RPBE molecular dynamics gives a recoiling Ga atom in GaSb (F-43m) (bonded to 4 Sb, 144-atom cell at 0 K, kicked about 3° off [100], 53° from pointing at a bonded neighbour, on a line that passes 2.0 Å from the Sb atom 4.7 Å ahead) (remark: not checked against measurements) a threshold displacement energy (for any lasting damage) of 11.4 eV.